surface-hydroxylated m-ZrO₂(-111) (4.5 OH_br/nm²), surface Zr atom (bonded to 6 O, and to F of the adsorbate; 1.6 Å below the adsorbate-free surface's top heavy atom) beside intact adsorbed CHF3, adsorption density 0.75 nm⁻²; r2SCAN ΔSCF on r2SCAN+rVV10 geometries (remark: its lab check passed, but had no case like this; less sure for a transition metal in a compound); zirconium 3d5/2 core-electron binding energy shift (ΔCEBE) from the same level in the substrate: -0.18 eV; Zr 3d5/2 core-level shift excluding final-state screening, relative to the same line of the substrate: -0.30 eV; final-state contribution to the Zr 3d5/2 core-level shift relative to the substrate peak: 0.12 eV